First-principles data

Compound & Space group & Functional & Reflectivity for light of wavelength 450 nm [%] & Reflectivity for light of wavelength 550 nm [%] & Reflectivity for light of wavelength 633 nm [%] & Reflectivity for light of wavelength 650 nm [%] \\
\hline
Ca2ScPt7As3 & I-4m2 & DFT (r2SCAN) & 47 & 55 & 58 & 59 \\
BiPd$_2$Te & Pbcm & DFT (r2SCAN) & 56 & 66 & 72 & 73 \\
Ca$_2$MgSi$_2$ & P4/mbm & DFT (r2SCAN) & 45 & 35 & 35 & 37 \\
CoNi3Cu & R3m & DFT (r2SCAN) & 63 & 65 & 68 & 69 \\
GeS$_4$Y$_5$ & I4/m & DFT (r2SCAN) & 25 & 24 & 16 & 15 \\
Au$_2$SnY$_2$ & P4/mbm & DFT (r2SCAN) & 55 & 61 & 62 & 61 \\
Cu$_4$Ge$_3$PdSr$_2$ & P$\bar{4}$m2 & DFT (r2SCAN) & 48 & 51 & 57 & 58 \\
BaY4Ag5 & P4/mmm & DFT (r2SCAN) & 39 & 34 & 41 & 43 \\
DyGeNi & Pnma & DFT (r2SCAN) & 40 & 43 & 46 & 47 \\
Al$_7$Au$_3$Sm & R$\bar{3}$c & DFT (r2SCAN) & 57 & 58 & 59 & 59 \\
Ni2RhGe & Fmmm & DFT (r2SCAN) & 59 & 62 & 61 & 61 \\
AuNi$_2$Si$_4$ & R$\bar{3}$m & DFT (r2SCAN) & 50 & 49 & 48 & 48 \\
Hg$_3$Li & P6$_3$/mmc & DFT (r2SCAN) & 75 & 77 & 72 & 71 \\
Al$_4$Ca$_2$SnZn$_3$ & P$\bar{4}$m2 & DFT (r2SCAN) & 65 & 58 & 59 & 58 \\
Ba$_4$GaMg$_3$ & P4/mmm & DFT (r2SCAN) & 55 & 57 & 52 & 51 \\
B$_6$C$_3$ScU$_2$ & P6/mmm & DFT (r2SCAN) & 46 & 48 & 48 & 48 \\
YFeNi4 & Cmmm & DFT (r2SCAN) & 59 & 57 & 61 & 62 \\
LaGe2 & Cmmm & DFT (r2SCAN) & 49 & 49 & 48 & 50 \\
OPdSc$_2$Zr & P4/mmm & DFT (r2SCAN) & 50 & 56 & 46 & 47 \\
ScZnAl & P63/mmc & DFT (r2SCAN) & 39 & 46 & 51 & 52 \\
Mg$_{13}$Sc$_3$ & Amm2 & DFT (r2SCAN) & 62 & 68 & 70 & 71 \\
Cs$_4$NaO$_{12}$U$_3$ & Im$\bar{3}$m & DFT (r2SCAN) & 19 & 15 & 13 & 12 \\
Au$_4$Mg$_6$Sr & P$\bar{6}$m2 & DFT (r2SCAN) & 71 & 74 & 74 & 75 \\
shandite-type Pb$_2$Pd$_3$Se$_2$ & - & DFT (r2SCAN) & 48 & 48 & 47 & 47 \\